At the r²SCAN+rVV10 level, P42/nmc Hf₀.₅Zr₀.₅O₂ containing 6.25 cation% Y, 3.12 cation% Ge and compensating vacancies on 1.56% of O sites (σ = 0, single SQS configuration, Zr₁₅Hf₁₄Y₂GeO₆₃) (remark: not checked against measurements) shows an orientationally averaged ε∞ of 4.84.